Simulation summary

Formula, Symmetry, Method, Result, expt.
ZnHfN2, P3m1, DFT-HSE06, calculated direct gap E_g^dir 3.73 eV, -
BiCaLaO₆Sr, "Pc, no. 7", DFT-HSE06, calculated direct gap E_g^dir 4.33 eV; ρ 6.41 g cm⁻³; energy relative to the most stable decomposition products -22 meV/atom, -
F₂NP, "Cmc2₁, no. 36", DFT-HSE06, calculated direct gap E_g^dir 7.48 eV, -
NaNbO₂, "P6₃/mmc, no. 194", r²SCANh, calculated direct gap E_g^dir 2.41 eV; calculated energy gap including spin-orbit interaction 2.28 eV; ρ 5.69 g cm⁻³; energy relative to the most stable decomposition products -96 meV/atom, -
Ca₂HfO₄, "P4₂/ncm, no. 138", DFT-r2SCAN, calculated direct gap E_g^dir 4.32 eV, -
La2Si3O9, P63/m, DFT-HSE06, calculated direct gap E_g^dir 6.28 eV, -
Ga₅In₃O₁₂, "Ia-3d, no. 230", DFT-HSE06, calculated direct gap E_g^dir 3.41 eV; ρ 6.63 g cm⁻³; energy relative to the most stable decomposition products 63 meV/atom, -
BrCd, "C2/m, no. 12", DFT-HSE06, calculated direct gap E_g^dir 3.02 eV; calculated energy gap including spin-orbit interaction 2.90 eV; ρ 4.37 g cm⁻³; energy relative to the most stable decomposition products 32 meV/atom, -
O₅SbTl₅, "Cmc2₁, no. 36", DFT-HSE06, calculated direct gap E_g^dir 2.06 eV, -
Sr2Zr7O16, R-3, DFT-HSE06, calculated direct gap E_g^dir 5.85 eV; calculated energy gap including spin-orbit interaction 5.68 eV, -
cinnabar (HgS), P3221, HSE06+D3, calculated direct gap E_g^dir 2.20 eV; ρ 8.39 g cm⁻³; energy relative to the most stable decomposition products -174 meV/atom, "band gap 2.0 eV (red form), density 8.1 g/cm³ (cinnabar)"
Mg₄Se₅Zn, "R3m, no. 160", DFT-HSE06, calculated direct gap E_g^dir 3.05 eV; calculated energy gap including spin-orbit interaction 2.92 eV, -